formula, case, theory, remark, result
Hf substitutional at the Se site of freestanding single-layer 2H-WSe₂, -, rev-vdW-DF2, "a lower bound, as the guest's own compounds aren't counted; not checked against measurements", "E_f(q = 0), W-rich, μ_Hf = μ(hcp Hf) 2.15 eV; E_f(q = 0), Se-rich, μ_Hf = μ(hcp Hf) 2.89 eV"
gas-phase dissociative electron attachment e⁻ + PhNMe2 → Ph⁻ + NMe2, "parent molecule: N,N-dimethylaniline", ωB97M-V//ωB97X-D3(BJ), not checked against measurements, thermodynamic threshold energy at 0 K 2.88 eV
an isolated pair of neutral Ni and Cu atoms, "lowest electronic state found, head-on collision, by centre-of-mass energy", scalar-relativistic LDA, not checked against measurements, internuclear separation at closest approach for E = 1000 eV 0.531 angstrom; internuclear separation at closest approach for E = 3000 eV 0.3798 angstrom
H interstitial in 10:1:1 (In:Ga:Zn) amorphous In-Ga-Zn oxide, averaged across samples, r2SCAN + transition-state theory, "a learned potential made the glass; the activation energy is too high, to judge by measurements", "activation energy for defect diffusion (charge +1, 100–400 °C) 1.33 eV"
dissociation of adsorbed CH₃CHC(O)CHCHCHC into adsorbed CH₂CHC(O)CHCHCHC and H on Rh(111), -, RPBE//rev-vdW-DF2, -, transition-state energy relative to the adsorbed reactant 0.80 eV
initially clean InP(110) after adsorption of 2.7 H atoms per nm², "reaction 1/2 H2(g) → H(surface), simulation cell with a 1.47 nm² cross-section parallel to the surface", RPA@PBEsol//r2SCAN+rVV10, r2SCAN+rVV10 missed its lab check on metals, "avg. reaction energy, zero to current coverage -0.08 eV"
"aqueous oxidation of the Si-Si bond of SiF-Si at a corner of a ten-atom cage cut from silicon and capped with H, as on a (111) face (a cluster model of silicon) by peracetic acid", "stepwise oxidation mechanism, 3 additional explicit waters, etchant concentration 1 mol/L", PBE0-D3(BJ)/SMD//B3LYP-D4, this method missed its lab check, Δ‡G at 25 °C (greatest increase from the reactants or any preceding local minimum) 74.7 kJ mol⁻¹; base-10 logarithm of the per-bond Eyring rate in s⁻¹ at 25 °C and an etchant concentration of 1 mol L⁻¹ -0.3
Al(N(CH₃)₂)2F(ads) on aluminum/iridium-terminated IrAl(110), -, optB88-vdW//rev-vdW-DF2, the same calculation in rev-vdW-DF2 missed its lab check, "chemisorption or physisorption energy (negative if bound) -3.14 eV; formation energy with Al(s), CH₄(g), NH₃(g), HF(g) and H₂(g) as reference species -1.51 eV"
gas-phase dissociative ionization e⁻ + ZrEt → Zr⁺ + C2H5 + 2 e⁻, -, ωB97M-V//ωB97X-D3(BJ), not checked against measurements; a ground state's spin is unsure; an atom's spin-orbit lowering may be too small, thermodynamic threshold energy at 0 K 8.89 eV
substitutional N at the O site in a-InGaZnO with In:Ga:Zn = 1:3:2, "O site originally coordinated by three Ga (1.86, 1.87, 2.19 Å) and one In (2.30 Å), EF at the CBM, referenced to ½N₂ and ½O₂", r2SCAN, "a learned potential made the glass; not checked against measurements, and a related check on crystals missed; one site in one model", "defect formation energy, q = -1 3.88 eV"
a-HfO₂ with an OH site density of 6.7 sites/nm², "reaction O-H* + Hf(NMe2)4 → O-Hf(NMe2)3* + HNMe2 (Hf(NMe2)4 = tetrakis(dimethylamido)hafnium) at a full inhibitor layer of trimethoxy(propyl)silane (bound by Si(nPr)(OMe)3 + H* → SiC5H13O2* + CH4O; 2.5 per nm²), 1.19 nm² supercell, gas pressure 10 Pa", transition-state theory on r2SCAN+rVV10, not checked against measurements; an unconfirmed saddle; one patch of a glass that a learned potential made; with estimated vibrations, Arrhenius activation energy of the surface reaction starting from the adsorbed state at 250 °C 2.43 eV; base-10 logarithm of the Arrhenius A factor for reaction from the adsorbed precursor state in s⁻¹ at 250 °C 9.9; decadic logarithm of the rate coefficient in s⁻¹ for reaction out of the adsorbed state at 250 °C -13.5; log10 of the rate constant of the reverse reaction in s⁻¹ at 250 °C 4.9; log10 of the reaction probability per impingement at T = 250 °C -27.0
3C-silicon carbide, "Fe_C, charge q = 0, off-site relaxation of Fe, quasi-interstitial beside the vacant site", HSE06, "from a small supercell, whose images affect the defect strongly", Fe–Si distance for the 3 nearest Si atoms among the neighbors of Fe and of its initial site 2.05 angstrom; k_stretch(Fe–Si) for the 3 nearest Si neighbouring Fe or its starting site 15.2 eV/Å²; Fe–C distance for the 3 nearest C atoms among the neighbors of Fe and of its initial site 2.22 angstrom; k_stretch(Fe–C) for the 3 nearest C neighbouring Fe or its starting site 3.6 eV/Å²; interatomic distance between Fe and the 4th nearest of the silicon atoms neighboring it or its starting position 2.84 angstrom; Fe–Si stretching force constant for the 4th nearest Si among the neighbors of Fe and of its initial site -4.0 eV/Å²